Q: What does rVV10 give for FeCo$_2$NiN (P4/mmm)?
A: The magnetization M is 1.20 μB/atom.

In the lab, Ni3Fe (Pm-3m) shows a saturation moment per atom of 1.2 μB (Cu3Au type, 0 K, ordered state).
Task: estimate the AM05 result for L12 Ni$_3$Fe (Pm-3m).
Answer: magnetization M 1.18 μB/atom

Q: What does r2SCAN+rVV10 give for Ir$_2$Ni (P-3m1) (uniaxial [11-20] strain of -1%)?
A: The magnetization M is 0.19 μB/atom.

Task: estimate the PBE0 result for YCrF$_6$ (R-3) (biaxial ε$_∥$ = -1.5%, (0001) plane).
Answer: magnetization M 0.38 μB/atom

Task: estimate the r2SCAN+rVV10 result for FePbF6 (Fm-3m).
Answer: magnetization M 0.52 μB/atom

Q: What does HSE06 give for DyZr2N3 (P-3m1)?
A: The magnetization M is 0.79 μB/atom.

Task: estimate the vdW-DF result for ScMnPb (P6$_3$/mmc).
Answer: magnetization M 0.95 μB/atom

Q: What does r2SCAN+rVV10 give for CsNaCrCl$_6$ (P312)?
A: The magnetization M is 0.22 μB/atom.

Task: estimate the TASK result for Cu$_2$NiI$_4$ (I-42m).
Answer: magnetization M 0.00 μB/atom

Q: What does rVV10 give for β-TiBr$_3$ (remark: doubtful: the k-mesh, or the interpolation on it, may be too coarse)?
A: The magnetization M is 0.04 μB/atom.

Task: estimate the PBEsol+SOC result for Nb$_3$Co$_2$Al$_3$ (P-62m) (in the Nb$_3$Co$_2$In$_3$ lattice).
Answer: magnetization M 0.24 μB/atom

Task: estimate the HISS result for Zr$_2$VW (R-3m).
Answer: magnetization M 0.33 μB/atom